{"formula": "Ag7 Ca2", "sg": "Cmcm, orthorhombic", "xc": "r2SCAN meta-GGA", "spectral width of the indefinite-permittivity range [eV]": 0.00, "mean interband ε″ (800–2500 nm)": 42}
{"formula": "Ir2 La1 P2", "sg": "I4/mmm, tetragonal", "xc": "r2SCAN meta-GGA", "spectral width of the indefinite-permittivity range [eV]": 0.00, "mean interband ε″ (800–2500 nm)": 22}
{"formula": "Ca1 Ga1 Mg2", "sg": "P4/nmm, tetragonal", "xc": "r2SCAN meta-GGA", "spectral width of the indefinite-permittivity range [eV]": 0.49, "mean interband ε″ (800–2500 nm)": 36}
{"formula": "Cu2 Mg1", "sg": "P63/mmc, hexagonal", "xc": "r2SCAN meta-GGA", "spectral width of the indefinite-permittivity range [eV]": 0.00, "mean interband ε″ (800–2500 nm)": 41}
{"formula": "Mg11 Rh1 Y1", "sg": "C2/m, monoclinic", "xc": "r2SCAN meta-GGA", "spectral width of the indefinite-permittivity range [eV]": 0.00, "mean interband ε″ (800–2500 nm)": 46}
{"formula": "Ge2 La5 Pd1", "sg": "Pbam, orthorhombic", "xc": "r2SCAN meta-GGA", "spectral width of the indefinite-permittivity range [eV]": 0.00, "mean interband ε″ (800–2500 nm)": 35}
{"formula": "Au2 Ca2 Sn1", "sg": "C2/c, monoclinic", "xc": "r2SCAN meta-GGA", "spectral width of the indefinite-permittivity range [eV]": 0.00, "mean interband ε″ (800–2500 nm)": 47}
{"formula": "Mg4Pd2Ga5", "sg": "P2/m", "xc": "r2SCAN meta-GGA", "spectral width of the indefinite-permittivity range [eV]": 0.00, "mean interband ε″ (800–2500 nm)": 72}
{"formula": "Ni2 S1 Zr4", "sg": "C2/m, monoclinic", "xc": "r2SCAN meta-GGA", "spectral width of the indefinite-permittivity range [eV]": 0.00, "mean interband ε″ (800–2500 nm)": 38}
{"formula": "Ni6AlB2", "sg": "Immm", "xc": "r2SCAN meta-GGA", "spectral width of the indefinite-permittivity range [eV]": 0.00, "mean interband ε″ (800–2500 nm)": 51}
{"formula": "Ga2 Pt4 Zn5", "sg": "P2/m, monoclinic", "xc": "r2SCAN meta-GGA", "spectral width of the indefinite-permittivity range [eV]": 0.00, "mean interband ε″ (800–2500 nm)": 33}
{"formula": "Cu1 In1 Sn2", "sg": "R3m, rhombohedral", "xc": "r2SCAN meta-GGA", "spectral width of the indefinite-permittivity range [eV]": 0.00, "mean interband ε″ (800–2500 nm)": 68}
{"formula": "NiPt4Al", "sg": "Cmmm", "xc": "r2SCAN meta-GGA", "spectral width of the indefinite-permittivity range [eV]": 0.00, "mean interband ε″ (800–2500 nm)": 49}
{"formula": "Pd2 Sb1", "sg": "Cmc21, orthorhombic", "xc": "r2SCAN meta-GGA", "spectral width of the indefinite-permittivity range [eV]": 0.00, "mean interband ε″ (800–2500 nm)": 46}
{"formula": "Cu2 Ni5 Ta1", "sg": "I4/mmm, tetragonal", "xc": "r2SCAN meta-GGA", "spectral width of the indefinite-permittivity range [eV]": 0.00, "mean interband ε″ (800–2500 nm)": 50}
{"formula": "Ca2 Ga3 Pt4 Si1", "sg": "P-4m2, tetragonal", "xc": "r2SCAN meta-GGA", "spectral width of the indefinite-permittivity range [eV]": 0.00, "mean interband ε″ (800–2500 nm)": 49}
{"formula": "Sr3Mg2In7", "sg": "R-3m", "xc": "r2SCAN meta-GGA", "spectral width of the indefinite-permittivity range [eV]": 0.00, "mean interband ε″ (800–2500 nm)": 45}
{"formula": "Al2 Pd5 Zn1", "sg": "Pbam, orthorhombic", "xc": "r2SCAN meta-GGA", "spectral width of the indefinite-permittivity range [eV]": 0.00, "mean interband ε″ (800–2500 nm)": 44}
{"formula": "Au2 Sn1 Y2", "sg": "P42/mnm, tetragonal", "xc": "r2SCAN meta-GGA", "spectral width of the indefinite-permittivity range [eV]": 0.00, "mean interband ε″ (800–2500 nm)": 40}
{"formula": "F12 Rb2 Y1 Zn3", "sg": "R-3m, rhombohedral", "xc": "r2SCAN meta-GGA", "spectral width of the indefinite-permittivity range [eV]": 0.80, "mean interband ε″ (800–2500 nm)": 1.7}
{"formula": "Y3MgAg3In2", "sg": "Amm2", "xc": "r2SCAN meta-GGA", "spectral width of the indefinite-permittivity range [eV]": 0.00, "mean interband ε″ (800–2500 nm)": 32}
{"formula": "ZrNiAl-type YbPdSn", "xc": "r2SCAN meta-GGA", "spectral width of the indefinite-permittivity range [eV]": 0.00, "mean interband ε″ (800–2500 nm)": 33}
{"formula": "Cu3 Y5", "sg": "P4/mmm, tetragonal", "xc": "r2SCAN meta-GGA", "spectral width of the indefinite-permittivity range [eV]": 0.00, "mean interband ε″ (800–2500 nm)": 36}
{"formula": "La5Al2", "sg": "Ibam", "xc": "r2SCAN meta-GGA", "spectral width of the indefinite-permittivity range [eV]": 0.00, "mean interband ε″ (800–2500 nm)": 49}